DFT results

Compound, System, Method, Bader charge of the reacting W atom at the transition state [e], Bader charge of the reacting Hf atom at the transition state [e], Bader charge of the reacting N atom at the transition state [e]
bare tungsten(110), "reaction Hf(NMe2)4 → Hf(NMe2)3* + NMe2* (Hf(NMe2)4 = tetrakis(dimethylamido)hafnium) at a full inhibitor layer of phenol (bound by phenol → C6H5O* + ½ H2; 2.7 per nm²), in-plane cell area 1.48 nm²", r2SCAN+rVV10, 0.37, 2.45, -1.17